Simulation summary

According to HSE06 hybrid DFT, H_i point defect near the interface of a-HfO$_2$ on a-SiO$_2$ (0.1 Å from interface 1 in a-HfO$_2$, bonded to 1 O for q = +1 and to 1 Si for q = -1) (remark: one site in one model) has a net spin moment (charge state +1) of 0.00 μB, a length of the H atom's shortest bond, to O (charge state +1) of 1.002 Å and an intrinsic atomic orbital (IAO) charge of the H atom (charge state +1) of 0.39 e.

According to HSE06 hybrid DFT, a Ga dangling bond (backed by three As) with Si in place of the Ga near the interface of Al2O3 on In0.5Ga0.5As(110) (1.1 Å beneath interface 1 in In$_{0.5}$Ga$_{0.5}$As, upper (110) In$_{0.5}$Ga$_{0.5}$As–Al$_2$O$_3$ interface) (remark: one site in one model) has a net spin moment (charge state +2) of 0.00 μB, a length of the Si atom's shortest bond, to As (charge state +2) of 2.274 Å and an intrinsic atomic orbital (IAO) charge of the Si atom (charge state +2) of 0.41 e.